Computed values

Calculations on the (20-21) trigonal CaSi4O9 surface (P321, trigonal) with r2SCAN yield a surface formation energy of 1.24 J m⁻².
With r2SCAN, we obtain for YScAl2O6 (Pmn21) a calculated density of 4.83 g/cm^3, an E_hull (compound itself excluded from the hull) of 37 meV atom⁻¹ and a crystal binding energy relative to isolated atoms of 6.82 eV per atom.
Calculations on tetragonal LiAlGeSiN4 (I-4, tetragonal) with r2SCAN yield a calculated density of 3.90 g/cm^3, an E_hull (compound itself excluded from the hull) of 21 meV atom⁻¹ and a crystal binding energy relative to isolated atoms of 5.16 eV per atom.
With HSE06, we obtain for monoclinic AlNbCl8 (C2/m, monoclinic) a calculated energy band gap of 3.26 eV.